SrBaZr₂O₆ (space group No. 123) | HSE06@PBE | theoretical minimum direct band gap: 5.429 eV
α-cristobalite SiO2 (space group P41212) | HSE06@PBE | theoretical band-gap energy: 7.53 eV; vs measured: SiO2 (phase not stated): band gap = 9.0 eV (300 K)
Ba₃CaSn₂O₉ (space group No. 164), (10-10) in-plane biaxial strain of -3% | vdW-DF-C09 | electronic density of states near the Fermi level (within about 0.4 eV): 0.798 states/eV per atom
GeSi₂O₆ (space group No. 21), (001) in-plane biaxial strain of -0.8% | PET-OMAD-S (machine-learned potential) | atomic volume: 14.6 Å³/atom
SrMg₂Sb₂O₈ (space group No. 147) | DFT-r2SCAN | volumetric mass density: 3.760 g cm⁻³ | average nearest-neighbor distance ⟨dNN⟩: 1.926 angstrom | unit cell dimension a: 5.677 angstrom
Ag₃AsS₃Te (space group No. 160) | DFT-r2SCAN | mh* (harmonic average over directions): 0.945 m₀
Zr₄C₃ (space group No. 166) | r2SCAN+rVV10 | atomic volume: 14.9 Å³/atom
half-Heusler TiNiPb | DFT-r2SCAN | stiffness matrix element C44: 56.95 GPa | Hill-averaged Poisson ratio: 0.289 | speed of sound (longitudinal, polycrystalline): 4.630 km/s | polycrystalline transverse sound velocity: 2.521 km/s | θD^el: 319.2 K
V₁₁Ni (space group No. 71) | DFT-HSE06 (remark: doubtful: it includes the strain energy of another functional's geometry) | enthalpy of formation: -0.05 eV/atom
Ba₂SrIn₂As₄ (space group No. 12), (001) in-plane biaxial strain of +0.8% | DFT-HSE06 | unit cell dimension a: 16.89 angstrom | unit-cell edge length b: 4.387 angstrom | length of lattice vector c: 7.864 angstrom | volumetric mass density: 5.375 g cm⁻³ | average nearest-neighbor distance ⟨dNN⟩: 2.855 angstrom | shortest In nearest-neighbour distance: 2.598 angstrom
Pb₂SnZnSe₄ (space group No. 6) | DFT-HSE06 | optical absorption threshold at 10 per micron: 2.338 eV | reflectance (589 nm): 29.86 % | RI at 589 nm: 3.407 | 589 nm extinction coefficient: 0.086 | RI at 193 nm: 1.381 | 193 nm extinction coefficient: 1.911
Ag₂BiAsSe₄ (space group No. 74), external pressure of 3 GPa | DFT-PBEsol | atomic volume: 21.5 Å³/atom
Sc6P4SeS (space group C2) | DFT-r2SCAN | mean bond length between the P site and its 6 nearest neighbours: 2.644 angstrom
MnC₁₈N₅H₁₆O₄ (space group No. 2), +4.5% strain along the [001] axis, no transverse cell relaxation | DFT-HSE06 (remark: doubtful) | mh* (harmonic average over directions): 1.819 m₀
L12 Pt₃Sn, -1% axial strain in the [111] direction | DFT-HSE06 | electronic density of states near the Fermi level (within about 0.2 eV): 0.218 states/eV per atom | Fermi velocity averaged over the Fermi surface: 3.880 10⁵ m/s | E(ε) − E(0): 1.240 meV atom⁻¹ | axial stress under uniaxial loading (tensile positive): -2.452 GPa
zircon-type YbAsO₄, +1.5% axial strain in the [001] direction | DFT-HSE06 | unit cell dimension a: 6.919 angstrom | length of lattice vector c: 6.315 angstrom | volumetric mass density: 6.855 g cm⁻³ | average nearest-neighbor distance ⟨dNN⟩: 1.782 angstrom | shortest Yb nearest-neighbour distance: 2.239 angstrom | maximum first-shell Yb–neighbour separation r_max: 2.401 angstrom; vs measured: unstrained YbAsO4 (zircon, I41/amd): a = 6.972, c = 6.244 Å
CdZnO2 (space group P3m1), +0.5% uniaxial strain along [1-100] | DFT-r2SCAN | atomic volume: 14.1 Å³/atom
Ir2I5Br (space group Cm) | DFT-r2SCAN | theoretical minimum direct band gap: 1.598 eV
Ag₅Se₂Cl (space group No. 12), (001) in-plane biaxial strain of +0.8% | DFT-PBEsol (remark: doubtful: it relaxed to a cell whose proportions differ from the given one's by over 8%) | atomic volume: 20.2 Å³/atom
Ru₆CoSi₇ (space group No. 123) | DFT-PBEsol (remark: without LO-TO splitting) | top zone-centre optical mode: 478 cm^-1
NaAlS₂ (space group No. 166) | DFT-HSE06 | enthalpy of formation: -1.07 eV/atom
Ag₅HF₄ (space group No. 166) | PET-MAD-S 1.6 (machine-learned potential) | wavenumber of the lowest-lying optical phonon at the Brillouin zone centre (negative if imaginary): -259.6 cm^-1
MgHgO₂ (space group No. 59) | BEEF-vdW | enthalpy of formation: -1.38 eV/atom
ZrInAl2 (space group P4/mmm) | DFT (LDA) | wavenumber of the lowest-lying optical phonon at the Brillouin zone centre (negative if imaginary): 126.1 cm^-1